At the DFT-PBEsol level, CdPb3TeSSe2 (Amm2) shows a volume of 28 Å³ per atom.
According to DFT-PBEsol, rhombohedral CaBaTe2 (R3m, #160) has a volume of 36 Å³ per atom.
According to DFT (r2SCAN), Hf4O (Pm-3m) has a volume of 18 Å³ per atom.
At the PET-OMat-S (machine-learned potential) level, rhombohedral Sn8S3SeTe4 (R-3m, #166) shows a volume of 29 Å³ per atom.